[rev-vdW-DF2] Mo(NH2)(HI) on Mo/N-terminated β-Mo2N(001): Bader net charge Q_ads = -0.24 e, adsorption-induced work function change at a coverage of one adsorbate per 1.08 nm² = -0.40 eV, maximum harmonic vibrational wavenumber of the adsorbate = 3402 1/cm